First-principles data

With r2SCAN+rVV10, we obtain for the (112) surface of Ba2YGaTe5 (Cmc21) a surface energy of 0.58 J/m².

Calculations on a (01-12)-oriented surface of rhombohedral Co<sub>17</sub>Y<sub>2</sub> with r²SCAN yield a surface energy of 2.22 J/m².

Calculations on LuP4Ru6 (30-31) (No. 187) with r²SCAN yield a surface energy of 2.22 J/m².

Calculations on a (110)-oriented surface of α-PbO2-type zinc(II) fluoride with r²SCAN yield a surface energy of 0.62 J/m².

Calculations on a (101)-oriented surface of La<sub>2</sub>Te (I4/mmm) with r2SCAN+rVV10 yield a surface energy of 0.93 J/m².

Calculations on the (110) surface of LaTaN3 (C2/m) with r²SCAN yield a surface energy of 1.30 J/m².

Calculations on a (110)-oriented surface of SeV<sub>3</sub> (I-42m) with r²SCAN yield a surface energy of 0.33 J/m².

Calculations on a (114)-oriented surface of Bi<sub>4</sub>In<sub>4</sub>K<sub>3</sub> (Immm) with r2SCAN+rVV10 (remark: perhaps lowered by a distortion) yield a surface energy of 0.34 J/m².